formula & symmetry & system & functional & result \\
\hline
PtCu3 & Pm-3m & (111) surface & r2SCAN meta-GGA & adsorption energy of H by r2SCAN -0.48 eV; adsorption energy of CO by r2SCAN -1.776 eV; adsorption energy of H less that of CO by r2SCAN 1.29 eV \\
NiAs-type SnCu (11-22) surface & - & - & r2SCAN meta-GGA & adsorption energy of H by r2SCAN 0.091 eV \\